Th2Zn17-type Sm2Fe17N3
functional: DFT (r2SCAN)
number of 5d electrons per samarium atom in filled states: 2.3
occupied Sm 5d band centre relative to EF: -2.69 eV
number of 3d electrons per iron atom in filled states: 6.7
occupied Fe 3d band centre relative to EF: -2.67 eV
number of 2p electrons per nitrogen atom in filled states: 4.3
occupied N 2p band centre relative to EF: -5.40 eV

Nb2Au3 in I4/mmm
functional: DFT (r2SCAN)
E_form: -0.14 eV per atom